With r²SCAN+rVV10, we obtain for CdNa2Se2 [P2/m] a density of 4.23 g/cm³, an energy above competing phases of 5 meV/atom and a cohesive energy of 2.87 eV/atom.
With r2SCAN, we obtain for TiBeGe [P63/mmc] a density of 5.40 g/cm³, an energy above competing phases of 26 meV/atom, a cohesive energy of 4.58 eV/atom and a states at Fermi level of 0.22 per eV per atom.
Calculations on Sc2CaCs2S5 [R3m] with r²SCAN+rVV10 yield a volume of 25.3 Å³ per atom.
With HSE06, we obtain for LiK2BO3 [C2] a formation energy of -2.10 eV per atom.